Computed values

CaIrRuSi2 (I-4m2); PET-OMAD-S (machine-learned potential); formation energy -0.87 eV atom⁻¹
Al3InP3Sb (Pmm2); r²SCAN; formation energy -0.51 eV atom⁻¹